Calculated properties

cubic trimolybdenum silicide (Pm3̄n), Al impurity, rich limits set by the pure elements or spontaneous vacancies, ignoring other compounds / PBEsol on r2SCAN geometries (remark: the same calculation in r2SCAN missed its lab check; this route is in doubt) / equilibrium activation energy of diffusion by Mo vacancies, from its most stable site (Mo-rich) 6.44 eV / equilibrium activation energy of diffusion by Mo vacancies, from its most stable site (Si-rich) 3.98 eV